Relaxed structures from a DFT study of Ca on Zr's site next to N on O's site in ZrO2 (P21/c)

They can include metastable forms and reference structures, such as a clean host or a free molecule. Learned potentials proposed many of the starting structures, and made any amorphous part.

A periodic cell (CaNO95Zr47, charge +3), relaxed in r2SCAN:
144
Lattice="-4.2817 -10.4501 -5.2588 4.2817 -10.4501 5.2588 -11.1779 5.2251 5.2588" pbc="T T T"
Zr -3.379 -10.211 -3.736
O -4.969 -9.114 -2.728
O -4.48 -11.799 -2.476
O -4.448 -6.558 -2.543
O -7.763 -9.564 -1.867
O -2.616 -14.792 -1.829
O -2.612 -9.521 -1.84
Zr -6.106 -5.512 -1.555
Zr -6.049 -10.666 -1.528
Zr -3.796 -13.282 -1.073
Zr -8.991 -8.08 -1.101
Zr -3.829 -8.043 -1.112
O -2.07 -17.446 -0.835
O -7.248 -12.156 -0.805
O -2.084 -12.176 -0.782
O -7.279 -6.96 -0.799
O -12.451 -6.926 -0.796
O -2.152 -6.79 -0.789
O -5.373 -14.406 -0.111
O -0.226 -14.372 -0.114
O -10.559 -9.183 -0.097
O -5.392 -9.186 -0.134
O -0.301 -9.124 -0.122
O -10.539 -3.953 -0.121
O -5.517 -4 -0.071
O -0.281 -3.972 -0.146
O -0.099 -19.483 0.005
O -4.913 -11.722 0.121
O -10.094 -6.514 0.121
O -4.932 -6.489 0.093
O 0.134 -1.343 0.165
O -3.053 -3.471 0.614
O -3.038 -13.959 0.823
O -8.189 -8.772 0.758
O -3.085 -8.676 0.791
O -13.26 -3.534 0.799
O -8.237 -3.515 0.818
Zr -1.332 -18.1 1.086
Zr -6.493 -12.846 1.1
Zr -1.352 -12.843 1.107
Zr -11.666 -7.623 1.114
Zr -6.499 -7.634 1.094
Zr -1.399 -7.537 1.088
Zr -11.614 -2.408 1.101
Zr -1.263 -2.456 1.213
Zr -6.57 -2.419 1.186
Zr 0.888 -15.532 1.422
Zr -4.265 -15.467 1.528
Zr -9.41 -10.217 1.543
Zr -4.261 -10.229 1.495
Zr 0.649 -10.103 1.511
Zr -9.417 -5.038 1.53
Zr -4.264 -5.007 1.537
Zr 0.937 -5.024 1.529
Zr -4.248 0.223 1.545
O -2.519 -0.933 1.725
O -2.53 -16.572 1.813
O -2.525 -11.306 1.802
O -12.862 -6.131 1.847
O -2.542 -6.056 1.832
O -7.706 -11.365 1.86
O -7.734 -6.214 1.909
O -7.673 -0.889 1.856
O -5.825 -14.335 2.514
O -10.984 -9.095 2.525
O -5.818 -9.092 2.497
O -0.829 -9.05 2.484
O -10.96 -3.914 2.525
O -5.825 -3.892 2.528
O -0.65 -3.885 2.531
O -5.833 1.338 2.526
O -0.571 -14.375 2.571
O -5.345 -11.792 2.736
O -0.207 -6.553 2.737
O -5.329 -6.542 2.711
O -10.449 -1.412 2.749
O -5.345 -17.022 2.751
O -0.251 -11.788 2.77
O -10.492 -11.743 2.761
O -10.517 -6.564 2.769
O -5.356 -1.343 2.769
O 1.9 -14.317 3.303
O 1.475 -9.623 3.313
O -8.63 -14.796 3.424
O -3.486 -14.792 3.429
O -3.534 -9.592 3.434
O -8.585 -9.448 3.406
O -8.601 -4.333 3.393
O -3.448 -4.273 3.368
O -8.636 0.891 3.454
Zr -6.923 -15.898 3.733
Zr -12.079 -10.666 3.717
Zr -6.91 -10.67 3.702
Zr -1.851 -10.638 3.75
Zr -6.916 -5.455 3.749
Zr -12.099 -5.439 3.719
Zr -11.892 -0.329 3.74
O 2.153 -12.307 3.788
Zr -1.76 -5.436 3.752
Zr -6.922 -0.218 3.776
Zr -9.778 -13.263 4.145
Zr -4.694 -13.292 4.143
Zr 0.466 -8.068 4.145
Zr -4.647 -8.023 4.114
Zr -9.847 2.422 4.137
Zr -9.838 -8.029 4.172
Zr -9.783 -2.907 4.165
Zr -4.678 -2.827 4.163
Zr 0.087 -13.254 4.277
O -2.942 -6.952 4.43
O -2.938 -12.218 4.458
O -8.122 -12.103 4.504
O -8.114 -1.755 4.464
O -8.219 -6.759 4.743
O -6.237 -9.168 5.124
O -6.247 -3.976 5.134
O -1.106 -9.202 5.15
O -10.936 -11.669 5.346
O -5.738 -6.527 5.305
O -5.758 -11.709 5.366
O -0.673 -11.745 5.412
O -10.947 -6.46 5.426
O -0.631 -6.502 5.381
O -10.899 -1.296 5.366
O -5.785 -1.276 5.397
O -9.039 -8.793 6.012
O 1.25 -8.762 6.025
O -3.916 -8.728 6.042
O -9.043 -3.669 6.049
O -3.898 -3.533 6.033
O -9.112 1.728 6.05
Zr -7.21 -7.777 6.28
Zr -2.197 -7.62 6.373
Zr -7.332 -2.403 6.367
Zr -5.05 -10.249 6.769
Zr -5.116 -5.019 6.774
O -3.402 -6.136 7.087
O -8.559 -0.916 7.078
O -8.559 -11.32 7.163
O -6.583 -3.788 7.725
O -6.628 -9.228 7.76
O -6.332 -6.628 7.843
N -8.683 -7.99 8.271
Ca -7.714 -5.186 9.04

A periodic cell (CaNO95Zr47, charge +2, net moment 1 μB), relaxed in r2SCAN:
144
Lattice="-4.2817 -10.4501 -5.2588 4.2817 -10.4501 5.2588 -11.1779 5.2251 5.2588" pbc="T T T"
Zr -3.374 -10.215 -3.739
O -4.963 -9.106 -2.728
O -4.485 -11.796 -2.488
O -4.455 -6.548 -2.526
O -7.755 -9.56 -1.878
O -2.617 -14.784 -1.833
O -2.606 -9.518 -1.838
Zr -6.045 -10.667 -1.538
Zr -6.098 -5.495 -1.547
Zr -3.806 -13.277 -1.092
Zr -8.982 -8.079 -1.109
Zr -3.829 -8.043 -1.111
O -2.071 -17.429 -0.828
O -7.248 -12.157 -0.813
O -2.093 -12.168 -0.789
O -12.428 -6.932 -0.802
O -7.281 -6.945 -0.791
O -2.16 -6.788 -0.78
O -5.376 -14.402 -0.12
O -0.223 -14.36 -0.114
O -10.546 -9.183 -0.105
O -5.393 -9.186 -0.135
O -0.296 -9.123 -0.126
O -5.485 -3.986 -0.092
O -0.243 -3.971 -0.136
O -10.535 -3.95 -0.122
O -0.11 -19.488 0
O -4.913 -11.72 0.118
O -10.081 -6.509 0.121
O -4.939 -6.491 0.107
O -8.181 -8.778 0.745
O -3.076 -3.512 0.689
O -3.041 -13.958 0.809
O -3.08 -8.686 0.787
O -13.261 -3.535 0.793
O -8.216 -3.527 0.805
Zr -1.319 -18.084 1.091
Zr -6.495 -12.843 1.098
Zr -1.356 -12.839 1.104
Zr -11.654 -7.62 1.111
Zr -6.5 -7.632 1.1
Zr -1.395 -7.535 1.087
Zr -11.622 -2.397 1.105
Zr -1.277 -2.448 1.148
Zr -6.541 -2.418 1.162
Zr 0.904 -15.487 1.449
Zr -4.26 -15.461 1.523
Zr -9.406 -10.215 1.535
Zr -4.26 -10.225 1.498
Zr 0.659 -10.105 1.508
Zr -9.412 -5.029 1.53
Zr -4.267 -5.005 1.539
Zr 0.936 -5.014 1.524
Zr -4.24 0.222 1.527
O -2.508 -0.92 1.712
O -2.533 -16.57 1.819
O -2.532 -11.314 1.808
O -12.844 -6.124 1.845
O -2.553 -6.079 1.849
O -7.704 -11.361 1.857
O -7.744 -6.222 1.923
O -7.672 -0.906 1.857
O -5.824 -14.332 2.509
O -10.977 -9.096 2.524
O -5.816 -9.097 2.498
O -0.821 -9.054 2.478
O -10.958 -3.905 2.521
O -5.832 -3.893 2.526
O -0.662 -3.878 2.508
O -5.825 1.337 2.516
O -0.598 -14.358 2.559
O -5.342 -17.019 2.748
O -5.349 -11.788 2.739
O -5.348 -6.553 2.73
O -0.203 -6.553 2.736
O -0.241 -11.778 2.76
O -10.491 -11.743 2.763
O -10.507 -6.562 2.771
O -10.462 -1.394 2.752
O -5.344 -1.345 2.757
N 2.451 -13.107 3.058
O 1.911 -14.365 3.299
O 1.493 -9.605 3.297
O -8.627 -14.791 3.426
O -3.484 -14.78 3.421
O -3.524 -9.581 3.43
O -8.572 -9.433 3.378
O -8.602 -4.32 3.391
O -3.468 -4.302 3.403
O -8.62 0.895 3.447
Zr -6.92 -15.895 3.733
Zr -12.074 -10.662 3.723
Zr -6.913 -10.665 3.707
Zr -1.839 -10.646 3.747
Zr -12.094 -5.44 3.718
Zr -1.762 -5.438 3.748
Zr -11.928 -0.29 3.737
Zr -6.923 -5.457 3.761
Zr -6.918 -0.222 3.766
Zr -9.791 -13.265 4.15
Zr -4.693 -13.288 4.145
O 2.209 -12.365 4.141
Zr 0.477 -8.067 4.14
Zr -4.654 -8.026 4.126
Zr -9.842 2.428 4.137
Zr 0.177 -13.26 4.236
Zr -9.828 -8.033 4.175
Zr -9.792 -2.888 4.16
Zr -4.678 -2.832 4.162
O -2.944 -6.953 4.44
O -2.955 -12.195 4.464
O -8.127 -12.099 4.501
O -8.118 -1.743 4.47
O -8.234 -6.743 4.77
O -6.243 -9.161 5.133
O -1.098 -9.2 5.143
O -6.249 -3.975 5.137
O -5.751 -6.528 5.322
O -0.653 -11.75 5.392
O -10.933 -11.658 5.36
O -5.763 -11.708 5.368
O -10.954 -6.46 5.419
O -0.63 -6.498 5.379
O -10.911 -1.286 5.366
O -5.786 -1.278 5.394
O -10.953 3.889 5.444
O -9.008 -8.839 5.973
O 1.257 -8.755 6.019
O -3.908 -8.734 6.043
O -9.043 -3.659 6.04
O -3.905 -3.52 6.043
O -9.08 1.716 6.048
Zr -7.234 -7.77 6.32
Zr -2.195 -7.616 6.371
Zr -7.337 -2.403 6.371
Zr -5.051 -10.249 6.774
Zr -5.121 -5.018 6.781
O -3.397 -6.128 7.084
O -8.561 -0.92 7.087
O -8.571 -11.341 7.166
O -6.597 -3.796 7.732
O -6.618 -9.22 7.759
O -6.297 -6.619 7.857
Ca -7.728 -5.239 9.061

A periodic cell (CaNO95Zr47, charge +1, net moment 2 μB), relaxed in r2SCAN:
144
Lattice="-4.2817 -10.4501 -5.2588 4.2817 -10.4501 5.2588 -11.1779 5.2251 5.2588" pbc="T T T"
Zr -3.37 -10.21 -3.727
O -4.964 -9.122 -2.72
O -4.473 -11.805 -2.47
O -4.492 -6.587 -2.528
O -7.776 -9.582 -1.852
O -2.614 -14.796 -1.816
O -2.624 -9.563 -1.818
O -2.691 -4.386 -1.807
Zr -6.097 -5.496 -1.551
Zr -6.048 -10.659 -1.533
Zr -3.8 -13.288 -1.075
Zr -8.982 -8.079 -1.106
Zr -3.833 -8.057 -1.105
O -2.071 -17.419 -0.816
O -7.239 -12.171 -0.829
O -2.088 -12.178 -0.802
O -7.268 -6.966 -0.801
O -2.102 -6.959 -0.818
O -12.44 -6.937 -0.805
O -5.392 -14.408 -0.115
O -0.218 -14.357 -0.11
O -10.556 -9.182 -0.11
O -5.408 -9.188 -0.12
O -0.264 -9.143 -0.109
O -10.526 -3.956 -0.112
O -5.436 -3.989 -0.117
O -0.281 -3.941 -0.119
O -0.101 -19.476 0.021
O -4.919 -11.719 0.124
O -10.087 -6.507 0.125
O -4.921 -6.49 0.1
O -3.029 -3.399 0.676
O -3.071 -13.945 0.822
O -8.2 -8.744 0.778
O -3.102 -8.681 0.824
O -13.259 -3.532 0.812
O -8.202 -3.511 0.807
Zr -1.315 -18.072 1.099
Zr -6.492 -12.84 1.099
Zr -1.365 -12.833 1.097
Zr -11.66 -7.618 1.107
Zr -6.487 -7.62 1.098
Zr -1.378 -7.577 1.089
Zr -11.608 -2.391 1.119
Zr -6.504 -2.392 1.121
Zr -1.25 -2.455 1.214
Zr -4.273 -15.463 1.535
Zr 0.922 -15.459 1.522
Zr -9.408 -10.21 1.538
Zr -4.265 -10.231 1.516
Zr 0.742 -10.137 1.538
Zr -9.404 -5.013 1.532
Zr -4.233 -4.98 1.503
Zr 0.936 -5.028 1.523
Zr -4.235 0.208 1.509
O -2.481 -0.885 1.717
O -2.552 -16.565 1.818
O -7.692 -11.339 1.838
O -2.551 -11.313 1.804
O -12.841 -6.121 1.839
O -2.511 -6.038 1.789
O -7.676 -0.885 1.834
O -7.715 -6.174 1.88
O -0.723 -14.357 2.504
O -5.835 -14.325 2.516
O -10.98 -9.088 2.523
O -5.826 -9.085 2.512
O -0.791 -9.089 2.479
O -10.961 -3.893 2.532
O -5.809 -3.878 2.497
O -0.646 -3.89 2.54
O -5.83 1.337 2.513
O -5.353 -11.788 2.745
O -0.287 -11.815 2.748
O -0.206 -6.564 2.749
O -5.322 -6.539 2.707
O -5.348 -1.338 2.744
O -5.352 -17.026 2.758
O -10.483 -11.732 2.764
O -10.501 -6.558 2.768
O -10.49 -1.357 2.758
O -8.635 -14.794 3.439
O -3.51 -14.803 3.443
O 1.503 -9.571 3.36
O -8.597 -9.472 3.417
O -8.61 -4.301 3.4
O -3.46 -4.299 3.382
O -8.651 0.897 3.448
O -3.526 -9.596 3.452
O 2.202 -12.316 3.555
Zr -6.929 -15.897 3.742
Zr -12.061 -10.657 3.748
Zr -6.913 -10.665 3.715
Zr -1.811 -10.667 3.748
Zr -12.08 -5.44 3.73
Zr -6.911 -5.43 3.727
Zr -1.763 -5.442 3.745
Zr -12.089 -0.227 3.733
Zr -6.927 -0.213 3.747
Zr 0.276 -13.373 4.111
Zr -4.651 -8.034 4.119
Zr -4.676 -2.823 4.148
Zr -9.882 2.426 4.137
Zr -4.692 -13.289 4.154
Zr -9.786 -13.242 4.167
Zr 0.469 -8.054 4.16
Zr -9.833 -8.03 4.184
Zr -9.823 -2.846 4.159
O -2.938 -6.967 4.414
O -2.956 -12.198 4.455
O -8.094 -12.136 4.473
O -8.124 -1.725 4.466
O -8.189 -6.784 4.663
O -6.247 -9.166 5.139
O -1.11 -9.197 5.147
O -6.245 -3.958 5.122
O -5.737 -6.498 5.3
O -0.615 -11.754 5.361
O -10.927 -11.659 5.372
O -5.757 -11.704 5.376
O -10.947 -6.46 5.407
O -0.645 -6.493 5.389
O -10.936 -1.264 5.376
O -5.78 -1.266 5.38
O -11.018 3.898 5.429
O -9.017 -8.774 6.042
O -3.907 -3.503 6.036
O -3.939 -8.708 6.063
O 1.238 -8.73 6.051
O -9.03 -3.631 6.056
O -9.103 1.724 6.056
Zr -7.212 -7.718 6.289
Zr -2.205 -7.626 6.374
Zr -7.332 -2.387 6.364
Zr -5.094 -10.244 6.804
Zr -5.108 -5.005 6.78
O -8.547 -11.344 7.093
O -3.378 -6.101 7.069
O -8.552 -0.91 7.09
N -8.927 -6.733 7.613
O -6.581 -3.773 7.727
O -6.701 -9.152 7.779
O -6.228 -6.609 7.856
Ca -7.684 -5.192 9.057
